tetragonal TmNi2B2C (thulium nickel borocarbide) [I4/mmm] by PBE+D3 → v_L 6.00 km/s, transverse sound velocity 3.05 km/s, Debye temperature T_D 460 K; vs measured: TmNi2B2C (phase not stated): Debye temperature = 320 K (1.5 to 400 K, calorimetric, specific heat)
cubic YbB6 (ytterbium hexaboride) [Pm-3m] by optB86b-vdW → v_L 6.81 km/s, transverse sound velocity 3.76 km/s, Debye temperature T_D 525 K; vs measured: Debye temperature = 763 K
orthorhombic CaMgSi (calcium magnesium silicide) [Pnma] by optB88-vdW → v_L 6.90 km/s, transverse sound velocity 4.29 km/s, Debye temperature T_D 497 K
layered LiO2V by r²SCAN+rVV10 → v_L 7.69 km/s, transverse sound velocity 4.55 km/s, Debye temperature T_D 724 K
Ba4Au3Ge20 [Pm-3n] by DFT (r2SCAN) → v_L 3.96 km/s, transverse sound velocity 2.12 km/s, Debye temperature T_D 245 K; vs measured: Debye temperature = 235 K (type-I clathrate, diffraction, single-crystal XRD ADPs)